crystal & space group & case & theory & surface energy [J/m2] \\
\hline
Ir$_{4}$Zn$_{5}$(110) & I4/mmm, no. 139 & film thickness 16.9 Å & PET-OMat-S (machine-learned potential) & 2.0 \\